Calculated properties

## Ba6PTe2Br3 (No. 12)
r2SCAN+rVV10 results
atomic volume: 38 Å^3/atom

## Fr3Rb5H8 (No. 166)
HSE06 results
calculated smallest direct band-gap energy E_g,dir: 2.98 eV
calculated E_g^SOC: 2.96 eV
calculated E_g^dir (with SOC): 2.96 eV

## Cs6OS2 (No. 14)
r2SCAN+rVV10 results
valence-band separation E_v1 − E_v2: 0.00 eV

## Y2Pt4InAl (P-3m1)
r2SCAN results
hyperbolic bandwidth: 0.00 eV
interband ε_2 averaged over 800–2500 nm: 39

## V3Fe2 (No. 123)
r2SCAN results
lightness (L*): 77
CIELAB a*: 3
CIE b*: -1
CIE 1976 a,b chroma: 3

## trigonal lithium hexafluorozirconate
GW (G0W0@r2SCAN) results
calculated E_gap: 11.6 eV

## Pr3Pt3Sb4 (No. 220)
r2SCAN results
ΔH_f: -1.1 eV/atom

## YZr2Cu4Si4 (Immm)
r2SCAN results
bulk modulus B: 140 GPa

## Y2PdAl8 (P4/mmm)
r2SCAN results
Im ε_inter at ħω = 0.5 eV: 25
Im ε_inter at ħω = 0.75 eV: 18
Im ε_inter at ħω = 1 eV: 21
Im ε_inter at ħω = 1.25 eV: 24
Im ε_inter at ħω = 1.5 eV: 27
Im ε_inter at ħω = 2 eV: 26

## CaPdSi (No. 198)
r2SCAN results
⟨V_Bader⟩(Ca): 14.8 Å³
⟨V_Bader⟩(Pd): 28.5 Å³
⟨V_Bader⟩(Si): 20.7 Å³

## La2Ni3AgGe4 (No. 115)
r2SCAN results
atomic volume: 18 Å^3/atom

## Rb2K3InPb8 (No. 166)
r2SCAN shifted to the HSE06 gap results
calculated onset energy in excess of the band gap E_g: 0.14 eV
direct absorption onset at α = 10 μm⁻¹: 0.56 eV
direct absorption coefficient at 589 nm: 60 per μm
ideal solar cell efficiency for a 0.5 μm thick absorber with direct absorption only: 2.1 %